Simulation summary

1. α-cristobalite SiO₂(101) with a single-silanol density of 4.9 nm⁻², band of the Hf-O stretch of OH bonded to Hf (the highest in wavenumber of 3 such; one mode per cell) at the reacting site before the step Hf-O-H* + AlMe3 → Hf-O-AlMe2* + CH4 (earlier: HfCl4 binds at O-H and loses Cl as HCl, then H2O replaces the grafted group's Cl with OH, releasing HCl (three times)), 1.6 nm² cell: r2SCAN+rVV10 mean length of the stretching bonds 1.917 Å, Cartesian force constant between the bond's two atoms (along the bond) 25.1 eV/Å²